First-principles data

* amorphous TiO2 with 4.1 OH/nm², MoCl5 adsorbed on a full inhibitor layer of 3-hexyne (bound by hexyne + H* → C6H11*; 2.7 per nm²), less one molecule per cell,, 1.46 nm² periodic slab model: r2SCAN+rVV10 (remark: one patch of a glass that a learned potential made) shortest distance from the molecule's Cl to the surface's Ti 2.65 angstrom, shortest molybdenum–carbon distance, from the molecule to an inhibitor 2.38 angstrom, height of the precursor Mo atom above the topmost heavy atom of the undisturbed layer -1.1 angstrom, Bader net charge of the adsorbate -0.61 e
* amorphous In-Zn oxide (In:Zn = 1:5), Zn atom (bonded to 5 O; to 4 O without the defect; 2.73 Å from the defect) at interstitial H (charge -1; as H on metal; nearest metals Zn at 1.7 Å, Zn at 1.9 Å, In at 2.5 Å, Zn at 2.6 Å and Zn at 2.7 Å): r2SCAN (remark: such values missed their lab check; a learned potential made the glass; usually not the lowest form at this charge) ⁶⁷Zn NMR quadrupolar coupling parameter C_Q 23.7 MHz, quadrupole asymmetry parameter η 0.13
* gas-phase negative ion formation via e⁻ + ReI4 → ReI3⁻ + I: r2SCAN-D4//ωB97X-D3(BJ) (remark: not checked against measurements) thermochemical reaction threshold ΔE(0 K) -0.33 eV
* formation of NH3 and SiCl(NH2)3 from HCl and Si(NH2)4 in aqueous solution, pure water as a continuum only, non-dissociated solutes at 1 mol/L: ωB97M-V/SMD//B3LYP-D4 (remark: checked against only a few measurements) ΔG_rxn at 25 °C -56.3 kJ/mol, change in electronic energy on reaction -55.7 kJ/mol